Simulation summary

Q: What does CCSD(T)//ωB97X-D3(BJ) give for the gas-phase ion-pair formation e⁻ + SnEtCl2 → SnEtCl⁺ + Cl⁻ + e⁻ (remark: not checked against measurements)?
A: The thermochemical threshold energy at 0 K is 7.23 eV.

Task: estimate the PBE0-D3(BJ)//ωB97X-D3(BJ) result for the gas-phase dissociative electron attachment e⁻ + AlPhCl2 → AlPhCl⁻ + Cl (remark: not checked against measurements).
Answer: thermochemical threshold energy at 0 K 3.34 eV

Task: estimate the PBE0-D3(BJ)//ωB97X-D3(BJ) result for dissociative electron attachment to gas-phase IrOI yielding IrO⁻ + I (remark: not checked against measurements; a ground state's spin is unsure).
Answer: thermochemical threshold energy at 0 K 0.84 eV

Task: estimate the B2GP-PLYP-D3(BJ)//ωB97X-D3(BJ) result for the gas-phase ion-pair formation e⁻ + i-C3F7I → i-C3F7⁺ + I⁻ + e⁻ (parent molecule: heptafluoro-2-iodopropane) (remark: not checked against measurements).
Answer: thermochemical threshold energy at 0 K 9.21 eV

Task: estimate the B2GP-PLYP-D3(BJ)//ωB97X-D3(BJ) result for the gas-phase dissociative electron attachment e⁻ + BCl2(StBu) → BCl(StBu) + Cl⁻ (remark: not checked against measurements).
Answer: thermochemical threshold energy at 0 K 1.37 eV

Q: What does CCSD(T)//ωB97X-D3(BJ) give for the gas-phase ion-pair formation e⁻ + HfEt(NMe2) → HfEt⁺ (rearranged) + NMe2⁻ + e⁻ (remark: not checked against measurements; the spin-orbit correction may lower a closed shell slightly too much)?
A: The thermochemical threshold energy at 0 K is 10.00 eV.

Q: What does B2GP-PLYP-D3(BJ)//ωB97X-D3(BJ) give for dissociative electron attachment to gas-phase FeO(OH) yielding Fe(OH)⁻ + O (remark: not checked against measurements; a ground state's spin is unsure)?
A: The thermochemical threshold energy at 0 K is 3.36 eV.

Task: estimate the B2GP-PLYP-D3(BJ)//ωB97X-D3(BJ) result for the gas-phase ion-pair formation e⁻ + SbMe2(SMe) → SbMe(SMe)⁺ + CH3⁻ + e⁻ (remark: not checked against measurements).
Answer: thermochemical threshold energy at 0 K 9.34 eV

Q: What does r²SCAN-D4//ωB97X-D3(BJ) give for dissociative electron capture by gaseous Si(CF3)Cl to give Si(CF3) + Cl⁻ (remark: not checked against measurements)?
A: The thermochemical threshold energy at 0 K is 0.90 eV.

Task: estimate the ωB97M-V//ωB97X-D3(BJ) result for dissociative electron attachment to gas-phase SnBr3 yielding SnBr2⁻ + Br (remark: not checked against measurements).
Answer: thermochemical threshold energy at 0 K -0.36 eV

Q: What does ωB97M-V//ωB97X-D3(BJ) give for the gas-phase reaction e + Ag(C2H4) → Ag⁺ + C2H4 + 2e (remark: not checked against measurements)?
A: The thermochemical threshold energy at 0 K is 7.35 eV.

Task: estimate the r²SCAN-D4//ωB97X-D3(BJ) result for the gas-phase ion-pair formation e⁻ + Hf(OMe)4(CO) → Hf(OMe)4⁻ + CO⁺ + e⁻ (remark: not checked against measurements).
Answer: thermochemical threshold energy at 0 K 14.56 eV

Task: estimate the B2GP-PLYP-D3(BJ)//ωB97X-D3(BJ) result for the gas-phase ion-pair formation e⁻ + Ti(NH2)(NMe2) → Ti(NH2)⁺ + NMe2⁻ + e⁻ (remark: not checked against measurements; a structure keeps a stray imaginary mode).
Answer: thermochemical threshold energy at 0 K 9.37 eV

Task: estimate the CCSD(T)//ωB97X-D3(BJ) result for the SiH3⁺ + ZnH + 2e⁻ fragmentation channel of gas-phase ZnH(SiH3) under electron impact (remark: not checked against measurements).
Answer: thermochemical threshold energy at 0 K 11.08 eV

Q: What does r²SCAN-D4//ωB97X-D3(BJ) give for the gas-phase dissociative electron attachment e⁻ + LaI3 → LaI2 + I⁻ (remark: not checked against measurements)?
A: The thermochemical threshold energy at 0 K is 0.85 eV.

Q: What does PBE0-D3(BJ)//ωB97X-D3(BJ) give for the gas-phase dissociative ionization e⁻ + nacnac → CH3NC(CH3)CHC(CH3)N⁺ (rearranged) + CH3 + 2 e⁻ (parent molecule: the neutral radical of the N,N'-dimethyl-2,4-pentanediiminato ligand) (remark: not checked against measurements)?
A: The thermochemical threshold energy at 0 K is 8.37 eV.

Task: estimate the PBE0-D3(BJ)//ωB97X-D3(BJ) result for the gas-phase dissociative electron attachment e⁻ + ZrCp(NMe2)3 → Zr(NMe2)3 + Cp⁻ (remark: not checked against measurements).
Answer: thermochemical threshold energy at 0 K 2.28 eV

Task: estimate the PBE0-D3(BJ)//ωB97X-D3(BJ) result for the gas-phase dissociative electron attachment e⁻ + InMe(dmp) → InMe⁻ + dmp (dmp: 3-dimethylaminopropyl) (remark: not checked against measurements).
Answer: thermochemical threshold energy at 0 K 1.27 eV

Q: What does PBE0-D3(BJ)//ωB97X-D3(BJ) give for the gas-phase dissociative electron attachment e⁻ + SeHMe → SeH⁻ + CH3 (remark: not checked against measurements)?
A: The thermochemical threshold energy at 0 K is 0.56 eV.

Q: What does CCSD(T)//ωB97X-D3(BJ) give for the gas-phase dissociative ionization e⁻ + SiMe2I → SiMe2⁺ + I + 2 e⁻ (remark: not checked against measurements)?
A: The thermochemical threshold energy at 0 K is 10.09 eV.

Q: What does B2GP-PLYP-D3(BJ)//ωB97X-D3(BJ) give for the gas-phase dissociative ionization e⁻ + Ru(allyl)(CO) → Ru(allyl)⁺ + CO + 2 e⁻ (remark: not checked against measurements)?
A: The thermochemical threshold energy at 0 K is 8.94 eV.

Task: estimate the r²SCAN-D4//ωB97X-D3(BJ) result for the gas-phase dissociative ionization e⁻ + SnMeBr2 → SnBr2⁺ + CH3 + 2 e⁻ (remark: not checked against measurements).
Answer: thermochemical threshold energy at 0 K 10.31 eV

Task: estimate the PBE0-D3(BJ)//ωB97X-D3(BJ) result for the gas-phase dissociative ionization e⁻ + CF3NF2 → NF2CF2 + F⁺ + 2 e⁻ (parent molecule: pentafluoromethylamine).
Answer: thermochemical threshold energy at 0 K 22.64 eV

Q: What does CCSD(T)//ωB97X-D3(BJ) give for the gas-phase dissociative electron attachment e⁻ + InCl(OEt) → InCl + OEt⁻ (remark: not checked against measurements)?
A: The thermochemical threshold energy at 0 K is -0.60 eV.